{"compound": "orthorhombic B4Ca2Pt2Rh3", "space_group": "No. 69", "method": "rev-vdW-DF2", "electronic DOS in a window of about ±0.4 eV centered on the Fermi energy [states/eV per atom]": 0.315}
{"compound": "InSbSeTe2", "space_group": "C2/m", "method": "r2SCAN+rVV10", "atomic volume [Å³ per atom]": 30}
{"compound": "Ba2Sb", "space_group": "I4/mmm", "method": "HSE06", "remark": "doubtful", "electronic DOS in a window of about ±0.2 eV centered on the Fermi energy [states/eV per atom]": 0.387}
{"compound": "tetragonal C5Ti4W", "space_group": "No. 87", "method": "r2SCAN", "atomic volume [Å³ per atom]": 10}